First-principles data

r2SCAN predicts that Pu2C3-type Y2C3 (remark: only rough, in a semimetal) has a middle principal plasma frequency normalised by the highest of 1.